Simulation summary

formula  space group  system  method  remark  result
rhombohedral ZnInGaO4  R3m, No. 160  Fe atom occupying an In lattice site, modeled as ordered, defect of charge +1 with 4 unpaired spins, ignoring phonon scattering by free carriers, mean over all directions  PBEsol (partly with r²SCAN force constants) + T-matrix and Boltzmann transport  the same calculation in r2SCAN missed its lab check on dopants that give free carriers; the defect's scattering is probably a little low; leaves out scattering by the defect's spin or reorientation; the change in the bonds probably reaches beyond the atoms calculated; the real, disordered material conducts heat much less well  300 K lattice thermal conductivity at a defect density of 1E17 cm-3 22.7 W/(m K); kL (300 K, defect conc. 1e18 cm⁻³) 22.6 W/(m K); lattice thermal conductivity (LTC) with 1 × 10^19 defects/cm^3 at T = 300 K 21.8 W/(m K); κL at 300 K with 1 × 10²⁰ defects/cm³ 17.2 W/(m K); kL (300 K, defect conc. 1e21 cm⁻³) 8.96 W/(m K)
4H-SiC  -  W atom occupying a C lattice site, 4H crystal, +2 charged defects at 1E20 cm^-3, W relaxes away from the C h-site, interstitial-like with an adjacent vacancy, no scattering by free electrons or holes, direction-averaged  PBEsol (partly with r²SCAN force constants) + T-matrix and Boltzmann transport  the same calculation in r2SCAN missed its lab check on dopants that give free carriers; the defect's scattering is probably a little low; from a small supercell, whose images affect the defect strongly  phonon thermal conductivity kph at 300 K for a Casimir length of 20 nm 19.1 W/(m K); phonon thermal conductivity kph at 300 K for a Casimir length of 100 nm 31.8 W/(m K); phonon thermal conductivity kph at 300 K for a Casimir length of 1000 nm 42.0 W/(m K)
monoclinic Ga2O3  -  Mo atom occupying a Ga lattice site, tetrahedrally coordinated Ga site, q = +1, 2 unpaired spins, no phonon–free-carrier scattering, defect density 1×10^20 cm^-3, orientationally averaged  r²SCAN + T-matrix and Boltzmann transport  this method missed its lab check on dopants that give free carriers; the defect's scattering is probably a little low; leaves out scattering by the defect's spin or reorientation  phonon thermal conductivity kph at 300 K for a Casimir length of 20 nm 5.30 W/(m K); phonon thermal conductivity kph at 300 K for a Casimir length of 100 nm 7.75 W/(m K); phonon thermal conductivity kph at 300 K for a Casimir length of 1000 nm 10.7 W/(m K)